MgMo2O4 (space group Fd-3m, No. 227) by PBEsol+DMFT at 600 K => fractional character of one magnetic ion type at the poorer band-gap edge from DMFT 0.00 %
HfTiO4 (hafnium titanate) (space group P-1, No. 2) by r2SCAN+DMFT at 600 K => fractional character of one magnetic ion type at the poorer band-gap edge from DMFT 0.00 %
xanthiosite (trinickel bis(arsenate)) (space group P21/c, No. 14), double counting: following, bands: r2scan, kelvin: 600 by r2SCAN+DMFT at 600 K => fractional character of one magnetic ion type at the poorer band-gap edge from DMFT 0.00 %
NaFeF4 (space group P21/c) by PBEsol+DMFT at 600 K => fractional character of one magnetic ion type at the poorer band-gap edge from DMFT 60 %
BaNi4O8 (space group R-3m, No. 166) by r2SCAN+DMFT at 600 K => fractional character of one magnetic ion type at the poorer band-gap edge from DMFT 0.00 %
Na3Ni2SbO6 (space group C2/m, No. 12) by r2SCAN+DMFT at 600 K => fractional character of one magnetic ion type at the poorer band-gap edge from DMFT 0.00 %
RbFeF4 (space group Pmmn) by PBEsol+DMFT at 600 K => fractional character of one magnetic ion type at the poorer band-gap edge from DMFT 51 %
HfV3O9 (space group Cc, No. 9) by r2SCAN+DMFT at 600 K => fractional character of one magnetic ion type at the poorer band-gap edge from DMFT 34 %